Simulation summary

rhombohedral Cs2K2CdAsP (R-3m), R-3m ordering, 0% unlike pairs
functional: MS1
remark: doubtful: it includes the strain energy of another functional's geometry
energy relative to the ordered R3m structure: -0.073 meV/atom

Cs5AuAsP (R-3m), R-3m order with 0% unlike pairs
functional: SevenNet-0 (machine-learned potential)
energy relative to the ordered R3m structure: 8.332 meV/atom

Rb4BeAsP (P1)
functional: optB88-vdW
remark: doubtful: it includes the strain energy of another functional's geometry
energy relative to the ordered R3m structure: 0.243 meV/atom

Ga3AlN3P (R3m), Cm order with 50% unlike pairs
functional: HSE06
remark: doubtful: it includes the strain energy of another functional's geometry
energy relative to the ordered R3m structure: -0.009 meV/atom

PbGe3Te4 (Cm)
functional: PBEsol
energy relative to the ordered R3m structure: -21.61 meV/atom

monoclinic Nb-Co-Ni-Ag compound NbCo3NiAg (Cm), Cm ordering, 33% unlike pairs
functional: r2SCAN
remark: doubtful
energy relative to the ordered R3m structure: 6.123 meV/atom

TaTiNbW4Cr (R-3m), R-3m order with 0% unlike pairs
functional: HSE12s
remark: doubtful: it includes the strain energy of another functional's geometry
energy relative to the ordered R3m structure: -1.569 meV/atom

orthorhombic BaSr3O3 (barium strontium oxide) (Ima2)
functional: PBEsol+D3
remark: doubtful: it includes the strain energy of another functional's geometry
energy relative to the ordered R3m structure: 2.293 meV/atom

rhombohedral Bi3SbTe6 (R-3m), R-3m ordering, 17% unlike pairs
functional: HSE06
remark: doubtful: it includes the strain energy of another functional's geometry
energy relative to the ordered R3m structure: -0.177 meV/atom

rhombohedral Pb7Se3Te4 (R-3m), R-3m ordering, 14% unlike pairs
functional: PBEsol
energy relative to the ordered R3m structure: 0.525 meV/atom

monoclinic Rb3NbSe3Te (Cm), Cm ordering, 53% unlike pairs
functional: LDA
remark: doubtful: it includes the strain energy of another functional's geometry
energy relative to the ordered R3m structure: 0.093 meV/atom

monoclinic SrLaAsSe (C2)
functional: TPSSh
remark: doubtful: it includes the strain energy of another functional's geometry
energy relative to the ordered R3m structure: 10.79 meV/atom

HgZnSe2 (P-4m2), Pm order with 67% unlike pairs
functional: Stillinger-Weber (force field)
energy relative to the ordered R3m structure: -7.036 meV/atom

rhombohedral Rb3K2CuAsP (R-3m), R-3m ordering, 100% unlike pairs
functional: HSE06
energy relative to the ordered R3m structure: 0.010 meV/atom

orthorhombic BeZn3TeS3 (Imm2), Cm ordering, 42% unlike pairs
functional: LDA
remark: doubtful: it includes the strain energy of another functional's geometry
energy relative to the ordered R3m structure: 9.906 meV/atom

monoclinic HfTiFe3Sb2 (hafnium titanium iron antimonide) (Cm), Cm atomic arrangement
functional: HSE06
energy relative to the ordered R3m structure: 12.48 meV/atom

K3TaSeTe3 (Cmc21), Cm order with 39% unlike pairs
functional: PBE0
remark: doubtful: it includes the strain energy of another functional's geometry
energy relative to the ordered R3m structure: 2.090 meV/atom

rhombohedral Ca3Ni7SiGe (R-3m), R-3m ordering, 100% unlike pairs
functional: HSE06
remark: doubtful: it includes the strain energy of another functional's geometry
energy relative to the ordered R3m structure: 0.026 meV/atom

rhombohedral Be3ZnTe3S (R3m), Cm ordering, 50% unlike pairs
functional: PBEsol+D3(BJ)
remark: doubtful: it includes the strain energy of another functional's geometry
energy relative to the ordered R3m structure: 0.003 meV/atom

In2AsSb (Ima2)
functional: PET-OMat-S (machine-learned potential)
energy relative to the ordered R3m structure: -1.893 meV/atom

orthorhombic Mg3HgTeSe3 (Imm2)
functional: HSE06
energy relative to the ordered R3m structure: 2.916 meV/atom

orthorhombic CdZn3Se3Te (Imm2)
functional: LDA
remark: doubtful: it includes the strain energy of another functional's geometry
energy relative to the ordered R3m structure: 2.328 meV/atom

monoclinic Ta-Ru-Cu-Pt compound TaRuCu3Pt (Cm), Cm ordering, 33% unlike pairs
functional: HISS
remark: doubtful: it includes the strain energy of another functional's geometry
energy relative to the ordered R3m structure: 1.151 meV/atom

triclinic Mg2CdZnS4 (magnesium cadmium zinc sulfide) (P1)
functional: r²SCAN0
remark: doubtful: it includes the strain energy of another functional's geometry
energy relative to the ordered R3m structure: -10.47 meV/atom

monoclinic Au-In-Sn compound Au2InSn (Cm)
functional: LDA
remark: doubtful: it includes the strain energy of another functional's geometry
energy relative to the ordered R3m structure: 24.61 meV/atom

Mo3WSe8 (Cm)
functional: LDA
remark: doubtful: it includes the strain energy of another functional's geometry
energy relative to the ordered R3m structure: -0.107 meV/atom

monoclinic Hg2Cd2S2TeSe (Cm), Cm atomic arrangement
functional: r2SCAN
energy relative to the ordered R3m structure: -14.44 meV/atom

Bi3InSe6 (R-3m), R-3m order with 17% unlike pairs
functional: optPBE-vdW
remark: doubtful: it includes the strain energy of another functional's geometry
energy relative to the ordered R3m structure: 0.087 meV/atom

monoclinic Zr-Pt-Ni-Pd compound ZrPtNi3Pd (Cc)
functional: BEEF-vdW
remark: doubtful: it includes the strain energy of another functional's geometry
energy relative to the ordered R3m structure: -3.288 meV/atom